DFT results

Calculations on Zn incorporated on the Fe sublattice in FeCo2Si in Fm-3m, No. 225 (1 in every 8 substituted) with PBEsol yield a cell parameter a of 5.554 Å, an average nearest-neighbor distance at the 8-coordinate dopant site of 2.436 Å and a ΔV_atom/V_atom of 0.208 %.